Computed values

a Si vacancy near the interface of SiO2 on 4H-SiC(1-100), 1.0 Å into the 4H-SiC from interface 1, at a site bonded to 3 C + 1 O by HISS (remark: one site in one model; the defect moves or rebonds away from this site; includes a wider rearrangement of the stack; not converged with the cell's size; the same calculation in HSE06 missed its lab check) → (+3/+2) charge transition level above the VBM of 4H-SiC 0.38 eV